DFT results

Mg6Pd5Au (space group Cmmm) was studied in r2SCAN, where its E_form equals -0.7 eV/atom.
Ag2Br2Cl (space group #12) was studied in r2SCAN+rVV10, where its E_form equals -0.5 eV/atom.
Within r2SCAN, SrLaCu10 (space group Pmmm) is found to have an E_form of -0.1 eV/atom.
Within r2SCAN+rVV10, HgGa2TeS3 (space group #1) is found to have an E_form of -0.6 eV/atom.
Within r2SCAN+U, calcium bismuth plutonium oxide (CaBiPuO6) (space group #163) is found to have an E_form of -2.3 eV/atom.
intermetallic Gd3Rh2Ag (space group #123) was studied in r2SCAN, where its E_form equals -0.6 eV/atom.
Within r2SCAN+rVV10, La4SiSeS2 (space group P2/m) is found to have an E_form of -2.0 eV/atom.
palladium platinum germanide (PdPtGe) (space group #189) was studied in r2SCAN, where its E_form equals -0.5 eV/atom.
Within r2SCAN+rVV10, potassium lithium strontium chloride (KLiSr2Cl6) (space group #146) is found to have an E_form of -2.6 eV/atom.
Within r2SCAN, calcium zirconium fluoride (CaZr2F10) (space group #15) is found to have an E_form of -4.1 eV/atom.
intermetallic Eu3Cu8Sn4 (space group #186) was studied in r2SCAN, where its E_form equals -0.3 eV/atom.
rubidium ruthenium osmium oxide (Rb2RuOs3O12) (space group #166) was studied in r2SCAN, where its E_form equals -1.3 eV/atom.
manganese vanadium bromide (Mn3VBr8) (space group #166) was studied in r2SCAN+U+rVV10, where its E_form equals -1.2 eV/atom.
RbLu(SeO3)2 (space group #186) was studied in r2SCAN, where its E_form equals -1.9 eV/atom.
strontium bismuth indium telluride (Sr2BiInTe5) (space group #36) was studied in r2SCAN+rVV10, where its E_form equals -1.1 eV/atom.
Within r2SCAN, Y2Pt2Ga (space group C2/c) is found to have an E_form of -1.2 eV/atom.
La6Ge3TeSe2 (space group #12) was studied in r2SCAN+rVV10, where its E_form equals -1.6 eV/atom.
Within r2SCAN+U, cadmium manganese vanadium oxide (CdMnV2O7) (space group #5) is found to have an E_form of -2.2 eV/atom.
intermetallic CaRhGa6 (space group #123) was studied in r2SCAN, where its E_form equals -0.5 eV/atom.
Within r2SCAN, Ca4InGeN2 (space group Amm2) is found to have an E_form of -0.8 eV/atom.
Sn3Sb2Se (space group #14) was studied in r2SCAN+rVV10, where its E_form equals -0.1 eV/atom.
iron nickel antimonide (FeNiSb6) (space group #12) was studied in r2SCAN, where its E_form equals -0.1 eV/atom.
Within r2SCAN, Y2CuZn16 (space group R3m) is found to have an E_form of -0.3 eV/atom.
Within r2SCAN, intermetallic Sc3AgAl (space group #63) is found to have an E_form of -0.3 eV/atom.
Within r2SCAN, intermetallic Y2Ni4CuGa3 (space group #115) is found to have an E_form of -0.5 eV/atom.
strontium calcium manganese oxide (SrCaMn2O6) (space group #26) was studied in r2SCAN+U, where its E_form equals -2.5 eV/atom.
Within r2SCAN, Ba3Mg7Zn4 (space group C2/m) is found to have an E_form of -0.1 eV/atom.
Within r2SCAN, TaCoB (space group P21/m) is found to have an E_form of -0.6 eV/atom.
Within r2SCAN, intermetallic Ta4VMn5 (space group #123) is found to have an E_form of -0.1 eV/atom.
Within r2SCAN, copper tungsten oxide (Cu2WO4) (space group #2) is found to have an E_form of -1.5 eV/atom.
Within r2SCAN, silver selenide (Ag5Se) (space group #189) is found to have an E_form of 0.0 eV/atom.
ZnTe2O5 (space group #60) was studied in r2SCAN, where its E_form equals -1.2 eV/atom.